When near-interface Si dangling bond (back bonds: 2 Si, 1 O) in SiO2 on Si(001) (1.2 Å into the Si from interface 1, total charge 0, reaction: Si-H + HF → Si-F + H2) is calculated with r2SCAN (remark: one path at one site in one model; the reactants have a lower arrangement; not checked against measurements), the E_rel of the initial state (ref. charge-neutral passivated site alone and free HF) is -0.04 eV.